With r2SCAN, we obtain for CaCo₂SiP (space group No. 107) a bulk modulus B_0 of 111 GPa.
With r2SCAN, we obtain for RhPtZn (space group Cm) a bare conduction-electron plasma energy E_p of 5.80 eV, a lowest principal unscreened plasma frequency of 4.68 eV, an energy of the lowest-lying plasmon of 21.27 eV, a quasi-static Q_LSPR (−ε_1/ε_2) at 633 nm of 0.62, a total solar absorptance of an opaque surface of 28 % and a visible light transmittance of a 10 nm film of 21 %.
With r2SCAN, we obtain for VCo2Ni (space group P4/mmm) a μ_0M of 0.24 T and a spin polarization of the density of states at the Fermi level of -86 %.
With r2SCAN, we obtain for intermetallic RhPtZnIn (space group No. 47) an ω_p of 5.10 eV, a v_F,rms of 7.87 ×10⁵ m/s, a λ × ρ_0 of 16.0 ×10⁻¹⁶ Ω m², an ω_p,min of 4.30 eV, a largest principal plasma frequency of 6.33 eV and a figure of merit ρλ along the optimal transport axis of 10.7 ×10⁻¹⁶ Ω m².
Calculations on MgCrN2 (space group P63/mmc) with r2SCAN yield an electron density-of-states effective mass of 2.9 mₑ, an effective density of states at the conduction band edge at 300 K of 1.3e+20 cm^-3, an energy offset of the next same-spin conduction band of 0.00 eV, an effective mass (holes) of 1.3 mₑ, a m*_DOS,h of 1.5 mₑ and a VB effective density of states at 300 K of 4.6e+19 cm^-3.
With r2SCAN+SOC, we obtain for chromium ditelluride (space group No. 194) a magnetocrystalline anisotropy coefficient of 1.72 MJ/m³ and an anisotropy energy E_ani of 0.83 meV per magnetic atom.
With r2SCAN, we obtain for intermetallic MgTiTa (space group No. 129) an average QTAIM atomic volume of Mg of 14.9 Å³, an average QTAIM atomic volume of Ti of 17.2 Å³ and an average QTAIM atomic volume of Ta of 25.5 Å³.
With HSE06, we obtain for the sodium silver cadmium sulfide NaAgCdS₂ (space group No. 156) a calculated band-gap energy of 0.94 eV.
With r2SCAN, we obtain for the cadmium gold plutonium oxide Cd₂AuPuO₆ (space group No. 12) a hole effective mass m_h* at 8° from [001] of 1.6 mₑ, a b-axis hole effective mass of 3.6 mₑ and an effective hole mass along a direction tilted 8° from the normal to the b–c plane of 8.9 mₑ.
Calculations on the strontium tantalum oxide SrTaO₃ (space group No. 74) with r2SCAN yield an Im ε_inter at ħω = 3 eV of 0.41 and an Im ε_inter at ħω = 5 eV of 0.45.
With r2SCAN, we obtain for distrontium germanide (space group No. 194) a CIELAB lightness L* of 75, a colour parameter a* of -1, a CIELAB b* (+ yellow, − blue) of -3 and a CIE 1976 a,b chroma of 3.
With r2SCAN, we obtain for the magnesium tin oxide Mg₂Sn₉O₁₃ (space group No. 12) an elastic shear modulus of 38.9 GPa, an E of 94.5 GPa, a Poisson's ratio ν of 0.21, a ρ of 6.05 g/cm^3, a bulk modulus −V(∂P/∂V) of 46.5 GPa and an elastic anisotropy index Aᵁ of 2.2.
Calculations on Ta3Rh3Pd2 (space group Pmmm) with r2SCAN yield a formation energy of -0.45 eV/atom.
Calculations on LaPtP (space group P63/mmc) with r2SCAN yield an ω_p of 2.76 eV, a v_F,rms of 4.77 ×10⁵ m/s, a λ × ρ_0 of 31.6 ×10⁻¹⁶ Ω m², an ω_p,min of 1.99 eV, a largest principal plasma frequency of 3.08 eV and a figure of merit ρλ along the optimal transport axis of 25.8 ×10⁻¹⁶ Ω m².
With r2SCAN, we obtain for CaNiPaS4 (space group P21/m) an average QTAIM atomic volume of Ca of 13.5 Å³, an average QTAIM atomic volume of Ni of 11.5 Å³, an average QTAIM atomic volume of Pa of 18.5 Å³ and an average QTAIM atomic volume of S of 23.8 Å³.
With r2SCAN+rVV10, we obtain for the potassium scandium protactinium telluride K₃Sc₂PaTe₆ (space group No. 12) a formation energy of -1.36 eV/atom.
Calculations on the sodium cerium manganese chloride Na₂CeMnCl₈ (space group No. 10) with r2SCAN+U+rVV10 yield a mean-field critical temperature of 13 K, a Weiss constant θ of 13 K, a magnon bandwidth of 2.7 meV, a spin wave stiffness D of 4.3 meV Å² and a micromagnetic exchange constant of 0.03 pJ/m.
With r2SCAN+U, we obtain for FeBPO4(OH)2 (space group P3221) a second-order elastic constant C11 of 154 GPa, a second-order elastic constant C12 of 72.4 GPa, a second-order elastic constant C13 of 57.3 GPa, a second-order elastic constant C33 of 167 GPa, a second-order elastic constant C44 of 30.5 GPa and a second-order elastic constant C14 of -5.9 GPa.
With r2SCAN+rVV10, we obtain for CsLaCdBr6 (space group P-31c) a mean energy of the filled cadmium 4d states measured from the valence band edge of -6.69 eV, a number of 4p electrons per bromine atom in filled states of 5.5 and a mean energy of the filled bromine 4p states measured from the valence band edge of -0.89 eV.
Calculations on intermetallic CaAu₂Zn₄ (space group No. 136) with r2SCAN yield a first-neighbor distance r(Au–Zn) of 2.60 Å and a first-neighbor distance r(Ca–Au) of 3.09 Å.
With r2SCAN+U, we obtain for lanthanum titanium trioxide (space group No. 167) a principal EFG component V_zz at the La site of 9.80 ×10²¹ V/m², a La quadrupolar asymmetry parameter η_Q of 0.00, a modulus of the lanthanum nuclear quadrupole coupling e²Qq/h of 48.8 MHz, a frequency of the uppermost La NQR line of 10.5 MHz, a principal EFG component V_zz at the Ti site of -6.02 ×10²¹ V/m² and a Ti quadrupolar asymmetry parameter η_Q of 0.00.
Calculations on Y₈NTe₃S₃ (space group No. 166) with r2SCAN+rVV10 yield a number of 4d electrons per yttrium atom in filled states of 2.0, a centroid of the occupied Y 4d PDOS (E_F = 0) of -2.71 eV, a number of 2p electrons per nitrogen atom in filled states of 4.1, a centroid of the occupied N 2p PDOS (E_F = 0) of -4.01 eV, a number of 5s electrons per tellurium atom in filled states of 1.6 and a centroid of the occupied Te 5s PDOS (E_F = 0) of -12.51 eV.
With r2SCAN, we obtain for the cesium calcium fluoride Cs₆CaF₈ (space group No. 148) a formation energy of -3.10 eV/atom.
With r2SCAN, we obtain for intermetallic Y₂Au₆Al (space group No. 164) a formation energy of -0.70 eV/atom.